At the r2SCAN level, intermetallic RhPd2AgIn4 (R-3m) shows an electric field gradient Vzz at Rh of 0.71 ×10²¹ V/m², an asymmetry parameter η of the Rh EFG tensor of 0.00, an electric field gradient Vzz at Ag of 1.71 ×10²¹ V/m² and an asymmetry parameter η of the Ag EFG tensor of 0.00.
According to r2SCAN+rVV10, CdZn3Se4 (cadmium zinc selenide) (P-4m2) has an electric field gradient Vzz at Cd of -4.63 ×10²¹ V/m² and an asymmetry parameter η of the Cd EFG tensor of 0.00.
At the r2SCAN+rVV10 level, C16H22F4I2N2 (P-1) shows an electric field gradient Vzz at N of -8.63 ×10²¹ V/m², an asymmetry parameter η of the N EFG tensor of 0.18, a N quadrupolar coupling constant CQ (absolute value) of 4.27 MHz, a highest nuclear quadrupole resonance frequency of nitrogen of 3.39 MHz, an electric field gradient Vzz at I of 131 ×10²¹ V/m² and an asymmetry parameter η of the I EFG tensor of 0.11.
At the r2SCAN level, intermetallic Sc2InAl (Pmmm) shows an electric field gradient Vzz at Sc of 0.69 ×10²¹ V/m², an asymmetry parameter η of the Sc EFG tensor of 0.00, a Sc quadrupolar coupling constant CQ (absolute value) of 3.67 MHz, a highest nuclear quadrupole resonance frequency of scandium of 0.786 MHz, an electric field gradient Vzz at In of -12.5 ×10²¹ V/m² and an asymmetry parameter η of the In EFG tensor of 0.35.
At the r2SCAN+rVV10 level, KAg2IBr8 (P-1) shows an electric field gradient Vzz at I of -161 ×10²¹ V/m², an asymmetry parameter η of the I EFG tensor of 0.07, an I quadrupolar coupling constant CQ (absolute value) of 2672 MHz and a highest nuclear quadrupole resonance frequency of iodine of 801 MHz.
According to r2SCAN+rVV10, Rb2AgCuCl4 (rubidium silver copper chloride) (Fddd) has an electric field gradient Vzz at Rb of -4.99 ×10²¹ V/m², an asymmetry parameter η of the Rb EFG tensor of 0.07, a Rb quadrupolar coupling constant CQ (absolute value) of 16.1 MHz, a highest nuclear quadrupole resonance frequency of rubidium of 8.06 MHz, an electric field gradient Vzz at Ag of 2.96 ×10²¹ V/m² and an asymmetry parameter η of the Ag EFG tensor of 0.33.
At the r2SCAN level, AgTaAs2O8 (P-3m1) shows an electric field gradient Vzz at Ag of -2.32 ×10²¹ V/m², an asymmetry parameter η of the Ag EFG tensor of 0.00, an electric field gradient Vzz at Ta of 1.39 ×10²¹ V/m², an asymmetry parameter η of the Ta EFG tensor of 0.00, a Ta quadrupolar coupling constant CQ (absolute value) of 107 MHz and a highest nuclear quadrupole resonance frequency of tantalum of 22.9 MHz.
According to r2SCAN, Ba2Zr3O8 (barium zirconium oxide) (C2/m) has an electric field gradient Vzz at Ba of -12.9 ×10²¹ V/m², an asymmetry parameter η of the Ba EFG tensor of 0.33, a Ba quadrupolar coupling constant CQ (absolute value) of 73.4 MHz and a highest nuclear quadrupole resonance frequency of barium of 37.4 MHz.
According to r2SCAN+rVV10, K3AgSe4 (Immm) has an electric field gradient Vzz at Ag of 12.7 ×10²¹ V/m², an asymmetry parameter η of the Ag EFG tensor of 0.02, an electric field gradient Vzz at Se of 54.8 ×10²¹ V/m² and an asymmetry parameter η of the Se EFG tensor of 0.34.
At the r2SCAN level, intermetallic Mg4RhZn (I4/mcm) shows an electric field gradient Vzz at Zn of -7.95 ×10²¹ V/m², an asymmetry parameter η of the Zn EFG tensor of 0.00, a Zn quadrupolar coupling constant CQ (absolute value) of 23.5 MHz and a highest nuclear quadrupole resonance frequency of zinc of 7.04 MHz.
At the r2SCAN level, intermetallic ScNiZn (Cmcm) shows an electric field gradient Vzz at Sc of 1.45 ×10²¹ V/m², an asymmetry parameter η of the Sc EFG tensor of 0.24, a Sc quadrupolar coupling constant CQ (absolute value) of 7.72 MHz, a highest nuclear quadrupole resonance frequency of scandium of 1.64 MHz, an electric field gradient Vzz at Ni of 1.37 ×10²¹ V/m² and an asymmetry parameter η of the Ni EFG tensor of 0.02.
At the r2SCAN level, intermetallic YMg2Ga (P4/mmm) shows an electric field gradient Vzz at Ga of 6.69 ×10²¹ V/m², an asymmetry parameter η of the Ga EFG tensor of 0.00, a Ga quadrupolar coupling constant CQ (absolute value) of 27.7 MHz and a highest nuclear quadrupole resonance frequency of gallium of 13.8 MHz.
According to r2SCAN, intermetallic SrAu2Zn6 (P4/mmm) has an electric field gradient Vzz at Sr of 4.28 ×10²¹ V/m², an asymmetry parameter η of the Sr EFG tensor of 0.00, a Sr quadrupolar coupling constant CQ (absolute value) of 31.6 MHz and a highest nuclear quadrupole resonance frequency of strontium of 5.26 MHz.
According to r2SCAN+U, Ba3Mn2ScO9 (barium manganese scandium oxide) (P-3m1) has an electric field gradient Vzz at Mn of -0.16 ×10²¹ V/m², an asymmetry parameter η of the Mn EFG tensor of 0.00, a Mn quadrupolar coupling constant CQ (absolute value) of 1.28 MHz, a highest nuclear quadrupole resonance frequency of manganese of 0.384 MHz, an electric field gradient Vzz at Sc of -0.19 ×10²¹ V/m² and an asymmetry parameter η of the Sc EFG tensor of 0.00.
At the r2SCAN level, AlTaO4 (aluminum tantalum oxide) (I41/a) shows an electric field gradient Vzz at Al of 3.49 ×10²¹ V/m², an asymmetry parameter η of the Al EFG tensor of 0.00, an Al quadrupolar coupling constant CQ (absolute value) of 12.4 MHz, a highest nuclear quadrupole resonance frequency of aluminum of 3.71 MHz, an electric field gradient Vzz at Ta of 16.2 ×10²¹ V/m² and an asymmetry parameter η of the Ta EFG tensor of 0.00.
At the r2SCAN level, VBa2O2F5 (P-1) shows an electric field gradient Vzz at V of -6.25 ×10²¹ V/m², an asymmetry parameter η of the V EFG tensor of 0.27, a V quadrupolar coupling constant CQ (absolute value) of 7.85 MHz and a highest nuclear quadrupole resonance frequency of vanadium of 1.67 MHz.